Computed values

SCAN predicts that Hf3ScN4 in #221 (remark: doubtful) has a density of states within about 0.4 eV of the Fermi level of 0.246 states/eV per atom.

Measurements on Ca (Fm-3m) find a resistivity of 3.6 μΩ cm (273 K). DFT (r2SCAN) gives hexagonal close-packed calcium metal (initially HCP) a resistivity at 300 K of 8 μΩ cm.